Simulation summary

Compound	System	Method	Remark	Dissociation energy at 0 K [eV]
gas-phase fragmentation of the Ir(PF3)4⁻ anion to Ir(PF3)3⁻ and neutral PF3	-	ωB97M-V//ωB97X-D3(BJ)	not checked against measurements	2.50
gas-phase fragmentation of the WClBr3⁻ anion to Cl⁻ and neutral WBr3	-	ωB97M-V//ωB97X-D3(BJ)	not checked against measurements	2.69
I⁺ loss from the rearranged gas-phase SiBr2I2⁺ ion to give SiBr2I	-	ωB97M-V//ωB97X-D3(BJ)	not checked against measurements	3.87
GeF⁺ formation via neutral loss of NH2 from GeF(NH2)⁺ in the gas phase	-	ωB97M-V//ωB97X-D3(BJ)	not checked against measurements	1.67
gas-phase dissociation ZrCp2Cl2⁺ → ZrCp2Cl + Cl⁺	-	ωB97M-V//ωB97X-D3(BJ)	not checked against measurements	8.89
the gas-phase dissociation Ti(NH2)2(NMe2)2⁺ → Ti(NH2)2(NMe2)⁺ + NMe2	-	ωB97M-V//ωB97X-D3(BJ)	not checked against measurements	2.27
removal of one neutral fluorine atom from gaseous CF2BrI⁻ to leave CFBrI⁻	-	ωB97M-V//ωB97X-D3(BJ)	not checked against measurements	3.93
gas-phase dissociation Bi(OMe)2⁻ → Bi(OMe)⁻ + OCH3	-	ωB97M-V//ωB97X-D3(BJ)	not checked against measurements	2.40
fragmentation pathway [ZnH(NH2)]⁺ → Zn(NH2) + [H]⁺ (gas phase)	-	ωB97M-V//ωB97X-D3(BJ)	not checked against measurements	8.02
fragmentation pathway [ZrHCl2]⁺ → ZrCl2 + [H]⁺ (gas phase)	-	ωB97M-V//ωB97X-D3(BJ)	not checked against measurements	8.91
the gas-phase dissociation LaBr⁺ → La + Br⁺	-	ωB97M-V//ωB97X-D3(BJ)	not checked against measurements; includes a large, rough spin-orbit shift; an atom's spin-orbit lowering may be too small	10.46
gas-phase dissociation GaH3(py)⁻ → GaH2(py) + H⁻	py: pyridine	ωB97M-V//ωB97X-D3(BJ)	not checked against measurements	3.31
gas-phase fragmentation of the ZrCl4(AsH3)⁻ anion to Cl⁻ and neutral ZrCl3(AsH3)	-	ωB97M-V//ωB97X-D3(BJ)	not checked against measurements	2.75
gas-phase dissociation Si(OH)(OEt)⁺ → Si(OH)⁺ + OEt	-	ωB97M-V//ωB97X-D3(BJ)	not checked against measurements; a structure keeps a stray imaginary mode	2.53
the gas-phase dissociation ZnEt(SiMe3)⁺ → Zn(SiMe3) + C2H5⁺	-	ωB97M-V//ωB97X-D3(BJ)	not checked against measurements	3.23
removal of one neutral hydrogen atom from gaseous SnH(OH)3⁻ to leave Sn(OH)3⁻	-	ωB97M-V//ωB97X-D3(BJ)	not checked against measurements	0.63
removal of one neutral bromine atom from gaseous RuBr2⁻ to leave RuBr⁻	-	ωB97M-V//ωB97X-D3(BJ)	not checked against measurements	4.72
gas-phase dissociation Mo(NtBu)2(OH)2⁺ → Mo(NtBu)(OH)2 + NtBu⁺ (rearranged)	-	ωB97M-V//ωB97X-D3(BJ)	not checked against measurements; a ground state's spin is unsure	2.74
gas-phase fragmentation of the SiF(OH)⁻ anion to F⁻ and neutral Si(OH)	-	ωB97M-V//ωB97X-D3(BJ)	not checked against measurements; more diffuse functions might bind the anion more; the ion is at best metastable	3.10
the gas-phase dissociation TaCl2(NMe2)⁻ → TaCl(NMe2)⁻ + Cl	-	ωB97M-V//ωB97X-D3(BJ)	not checked against measurements; a ground state's spin is unsure	4.96
gas-phase dissociation Sc(OMe)2⁺ → Sc(OMe)⁺ + OCH3	-	ωB97M-V//ωB97X-D3(BJ)	not checked against measurements; unsure, as CCSD(T) disagrees	4.93
gas-phase dissociation TaCl4(OSiMe3)⁺ (in loosely held pieces) → TaCl4⁺ + OSiMe3	-	ωB97M-V//ωB97X-D3(BJ)	not checked against measurements	2.80
SiF2⁺ formation via neutral loss of OH from SiF2(OH)⁺ in the gas phase	-	ωB97M-V//ωB97X-D3(BJ)	not checked against measurements	5.87
the gas-phase dissociation SiH2(SiMe3)⁺ → SiH2 + SiMe3⁺	-	ωB97M-V//ωB97X-D3(BJ)	not checked against measurements	1.57
the gas-phase dissociation WH2F2⁻ → WH2F + F⁻	-	ωB97M-V//ωB97X-D3(BJ)	not checked against measurements; a ground state's spin is unsure	3.42
removal of one neutral oxygen atom from gaseous BOI⁻ to leave BI⁻	-	ωB97M-V//ωB97X-D3(BJ)	not checked against measurements	8.68
the gas-phase dissociation SbH2Et⁻ → SbH2⁻ + C2H5	-	ωB97M-V//ωB97X-D3(BJ)	not checked against measurements; the ion is at best metastable	0.19
gas-phase dissociation BMe(PH3)⁻ → B(PH3) + CH3⁻	-	ωB97M-V//ωB97X-D3(BJ)	not checked against measurements; a ground state's spin is unsure	3.87
reaction WOCl3⁺(g) → WCl3⁺(g) + O(g)	-	ωB97M-V//ωB97X-D3(BJ)	not checked against measurements; a ground state's spin is unsure	7.01
removal of one neutral iodine atom from gaseous MoOClI⁻ to leave MoOCl⁻	-	ωB97M-V//ωB97X-D3(BJ)	not checked against measurements; a ground state's spin is unsure	3.81
gas-phase dissociation Y(iPr-fmd)2⁺ → Y(iPr-fmd) + iPr-fmd⁺ (rearranged)	iPr-fmd: N,N'-diisopropylformamidinato	ωB97M-V//ωB97X-D3(BJ)	not checked against measurements	6.32
the gas-phase dissociation COBr⁺ → CBr⁺ + O	-	ωB97M-V//ωB97X-D3(BJ)	not checked against measurements	8.01